crystal, symmetry, system, functional, remark, surface energy [J/m2]
(11-20)-oriented GaAl5 surface, P-6m2, 5.7 Å slab, r2SCAN meta-GGA, -, 0.88
(100)-oriented Ir4Co5 surface, I4/mmm, 7.7 Å slab, DFT-LDA, doubtful: it includes the strain energy of another functional's geometry, 3.93